tetragonal As$_4$MnPt$_3$Sr$_2$ (P$\bar{4}$m2, tetragonal) by DFT (r2SCAN) -> theoretical band gap E$_g$ 0.00 eV
tetragonal Ba$_2$Bi$_3$MgPd$_4$ (P$\bar{4}$m2, tetragonal) by r2SCAN+rVV10 -> real dielectric function ε$_1$(633 nm) -4.3, Im(ε) at 633 nm 10
orthorhombic AlO$_6$Y$_3$ (Cmc2$_1$, orthorhombic) by DFT (r2SCAN) -> electron DOS mass m$_{de}$ 0.88 mₑ, conduction band effective density of states N$_c$ at 300 K 2.1e+19 cm^-3, gap to the next-higher conduction band 0.32 eV, hole mass 2.0 mₑ, density of states effective mass of holes 3.8 mₑ, effective density of states in the valence band at 300 K 1.9e+20 cm^-3
cubic Fe$_4$Ni$_4$PdS$_8$ (F$\bar{4}$3m, cubic) by DFT (r2SCAN) -> average Bader volume of Ni 12.0 Å³, average Bader volume of Fe 10.9 Å³, average Bader volume of Pd 16.8 Å³, average Bader volume of S 20.6 Å³
triclinic Ga$_{11}$Mn$_4$ (P$\bar{1}$, triclinic) by DFT (r2SCAN) -> shear modulus 40.2 GPa, elastic modulus 102 GPa, ν 0.27, density ρ 7.10 g cm⁻³, bulk modulus under hydrostatic loading 72.2 GPa, A^U 0.47
trigonal AgAlZn (P3m1, trigonal) by DFT (r2SCAN) -> real dielectric function ε$_1$(633 nm) -28, Im(ε) at 633 nm 27
triclinic C$_9$H$_{10}$Br$_3$NO (P$\bar{1}$, triclinic) by r2SCAN+rVV10 shifted to the HSE06 gap -> refractive index in the long-wavelength limit 1.78, high-frequency dielectric constant 3.16, index of refraction n for 589 nm light 1.81, Δn (long-wavelength limit) 0.182, birefringence Δn at 589 nm 0.199, ν$_d$ 39
triclinic C$_{10}$H$_{12}$ClNO$_3$S (P$\bar{1}$, triclinic) by r2SCAN+rVV10 -> average Bader volume of C 10.0 Å³, average Bader volume of H 6.1 Å³, average Bader volume of O 17.9 Å³, average Bader volume of N 13.2 Å³, average Bader volume of S 5.7 Å³, average Bader volume of Cl 29.9 Å³
hexagonal F$_9$RbV$_3$ (P6/mmm, hexagonal) by hybrid DFT (HSE06) -> largest sphere-integrated V moment magnitude 1.78 μB
rhombohedral Br$_{12}$NSc$_7$ (R$\bar{3}$, rhombohedral) by r2SCAN+rVV10 -> bulk-to-shear modulus ratio 1.35, longitudinal elastic wave velocity (v$_l$) 3.80 km/s, shear-wave speed c$_s$ 2.32 km/s, mean sound velocity v$_m$ 2.56 km/s, θ$_{Debye}$ 263 K, κ$_{min}$ 0.56 W m-1 K-1
tetragonal AgGe$_3$Ni$_4$Y$_2$ (P$\bar{4}$m2, tetragonal) by DFT (r2SCAN) -> EFG V$_{zz}$ (Y) 1.61 ×10²¹ V/m², η of the EFG at Y 0.15, EFG V$_{zz}$ (Ag) 5.11 ×10²¹ V/m², η of the EFG at Ag 0.00
orthorhombic BaAgCmSe$_3$ (Cmcm, orthorhombic) by r2SCAN+rVV10 shifted to the HSE06 gap -> refractive index in the long-wavelength limit 2.61, high-frequency dielectric constant 6.81, index of refraction n for 589 nm light 2.83, Δn (long-wavelength limit) 0.072, birefringence Δn at 589 nm 0.105, absorption threshold for vertical transitions at α = 1 μm⁻¹ 2.61 eV
BiRu2O6 (P-31m) by DFT (r2SCAN) -> magnitude of the spin contribution to the ruthenium magnetic moment in the presence of SOC 1.28 μB, magnitude of the spin contribution to the oxygen magnetic moment in the presence of SOC 0.19 μB
monoclinic PuRb$_2$S$_4$Th (P2/m, monoclinic) by r2SCAN+rVV10 -> 6d-projected local density of states at the Fermi level per eV per thorium atom 0.32, 5f-projected local density of states at the Fermi level per eV per thorium atom 0.084, 6d-projected local density of states at the Fermi level per eV per plutonium atom 0.30, 5f-projected local density of states at the Fermi level per eV per plutonium atom 1.46, 3p-projected local density of states at the Fermi level per eV per sulfur atom 0.025
rhombohedral O$_{12}$RhY$_6$ (R$\bar{3}$, rhombohedral) by DFT (r2SCAN) -> spacing between the uppermost valence band and the next one of like spin 0.00 eV
tetragonal BiCCa$_2$La (P4/mmm, tetragonal) by r2SCAN+rVV10 -> R at λ = 450 nm 39 %, R at λ = 550 nm 37 %, R at λ = 633 nm 34 %, R at λ = 650 nm 34 %